{"formula": "ThHf2N4", "sg": "Cmcm", "case": "(110) surface", "xc": "DFT-r2SCAN", "surface energy per unit area [J m⁻²]": 1.6}